First-principles data

[PBE] cobalt platinum silicide CoPt3Si4 [Pm, #6], point defect Si(i)⁰, 32-atom supercell: density of states within about 0.4 eV of the Fermi level = 0.286 states/eV per atom
[r²SCAN+rVV10] tin germanide Sn3Ge5 [P-43m, #215]: density of states within about 0.4 eV of the Fermi level = 0.045 states/eV per atom, energy of mixing from Ge and Sn in the Fd-3m structure = 43.64 meV/atom
[SCAN] MgGa3 intermetallic [P6_3/mmc, #194], point defect Pb(Mg), 1/6 substitution: density of states within about 0.4 eV of the Fermi level = 0.399 states/eV per atom
[PBE+D3(BJ)] TaWS2Se2 [P3m1], Nb substituting for Ta (next to 3 S and 3 Se), 1 in 6: density of states within about 0.4 eV of the Fermi level = 0.351 states/eV per atom
[PBE+D3(BJ)] BiMgN4SbZn [I-4m2, #119]: density of states within about 0.4 eV of the Fermi level = 0.181 states/eV per atom
[PBE] AsGa2N [R3m, #160]: density of states within about 0.4 eV of the Fermi level = 0.146 states/eV per atom
[LDA] nickel copper indium antimonide Ni2CuInSb [P3m1, #156], point defect In(Sb)⁰, 30-atom supercell: density of states within about 0.4 eV of the Fermi level = 0.430 states/eV per atom
[r2SCAN] niobium chromium boride Nb2CrB2 [P4/mbm, #127], point defect V(Cr)⁰, 30-atom supercell: density of states within about 0.4 eV of the Fermi level = 0.330 states/eV per atom
[LDA] C2SiW [P6_3mc, #186]: density of states within about 0.4 eV of the Fermi level = 0.398 states/eV per atom
[PBE] rock-salt AlAs [Fm-3m]: density of states within about 0.4 eV of the Fermi level = 0.361 states/eV per atom
[PBE] ScAgSn [P-62m]: density of states within about 0.4 eV of the Fermi level = 0.299 states/eV per atom
[PBE] lutetium ruthenium silicide LuRu2Si2 [I4/mmm, #139]: density of states within about 0.4 eV of the Fermi level = 0.483 states/eV per atom
[r2SCAN] Ta2WMoSi8 [Cmm2], Nb substituting for Ta (site 1 of 2), 25% Nb: density of states within about 0.4 eV of the Fermi level = 0.231 states/eV per atom
[LDA] hafnium tungsten nitride HfWN2 [P-6m2, #187]: density of states within about 0.4 eV of the Fermi level = 0.189 states/eV per atom
[PBEsol] Fe3Co [R-3m], Zn substituting for Co, 20% Zn: density of states within about 0.4 eV of the Fermi level = 0.906 states/eV per atom, spin polarisation near the Fermi level = -3.68 %, net spin moment of the cell = 39.69 μB, largest spin moment on one atom = 2.249 μB
[PBE] α-iron: density of states within about 0.4 eV of the Fermi level = 0.921 states/eV per atom, spin polarisation near the Fermi level = 27.69 %, largest spin moment on one atom = 2.277 μB; vs experimental value: ordered moment 2.18 μB (for Fe, spin moment, 3d plus 4s, neutron diffraction)
[PBEsol] MoAlB [C2/c]: density of states within about 0.4 eV of the Fermi level = 0.235 states/eV per atom
[LAK] WRuIr2O8 [Cmmm], neutral C interstitial, 24-atom cell: density of states within about 0.4 eV of the Fermi level = 0.263 states/eV per atom
[LDA] C15 HfV2 [Fd-3m], Mn substituting for Hf, 1 in 8: density of states within about 0.4 eV of the Fermi level = 1.766 states/eV per atom
[revPBE+D3(BJ)] Hg2Ga2Se3Te [P3m1], Cd substituting for Hg (1-fold site), 25% Cd: density of states within about 0.4 eV of the Fermi level = 0.438 states/eV per atom
[PBE] hexagonal FeSe [P63/mmc], As substituting for Se, 12.5% As: density of states within about 0.4 eV of the Fermi level = 1.111 states/eV per atom, spin polarisation near the Fermi level = -42.57 %, net spin moment of the cell = 17.48 μB, largest spin moment on one atom = 2.254 μB
[r2SCAN] pyrite-type NiS2 [Pa-3]: density of states within about 0.4 eV of the Fermi level = 0.717 states/eV per atom
[PBEsol] ScNi2 [Fd-3m], neutral Sc-on-Ni antisite, 24-atom cell: density of states within about 0.4 eV of the Fermi level = 0.772 states/eV per atom
[PBEsol] ruthenium cobalt silicide RuCoSi [P-62m, #189], point defect Ni(Ru), 11.1% Ni-doped: density of states within about 0.4 eV of the Fermi level = 1.066 states/eV per atom, spin polarisation near the Fermi level = -25.90 %, largest spin moment on one atom = 1.215 μB
[r2SCAN] niobium cadmium phosphide Nb2Cd3P4 [P-43m, #215], point defect Mg(Cd), 1/12 substitution: density of states within about 0.4 eV of the Fermi level = 0.552 states/eV per atom
[r2SCAN] ThCr2Si2-type As2LaPd2, point defect Cd(Pd), 1/10 substitution: density of states within about 0.4 eV of the Fermi level = 0.358 states/eV per atom
[r2SCAN] hafnium zirconium tantalum nitride Hf2Zr3TaN6 [P3m1, #156], point defect Nb(Hf) (site 2 of 2), 16.7% Nb-doped: density of states within about 0.4 eV of the Fermi level = 0.306 states/eV per atom
[PBEsol] hafnium zirconium titanium nitride HfZr2Ti3N6 [Cm, #8], point defect S(N) (next to 1 Hf, 3 Ti and 2 Zr), 8.33% S-doped: density of states within about 0.4 eV of the Fermi level = 0.373 states/eV per atom
[RPBE] rhodium iridium oxide RhIrO4 [Cmmm, #65], point defect N(i)⁰, 24-atom supercell: density of states within about 0.4 eV of the Fermi level = 0.465 states/eV per atom
[PBE] silver, point defect N(i)⁰, 27-atom supercell (remark: doubtful): density of states within about 0.4 eV of the Fermi level = 0.308 states/eV per atom
[vdW-DF-cx] vanadium hafnium niobium carbide VHf2NbC4 [Pmmm, #47], point defect N(C) (next to 4 Hf and 2 V), 25% N-doped: density of states within about 0.4 eV of the Fermi level = 0.481 states/eV per atom
[PBE] PdAu intermetallic [R-3m, #166], point defect V(Au)⁰, 32-atom supercell: density of states within about 0.4 eV of the Fermi level = 0.733 states/eV per atom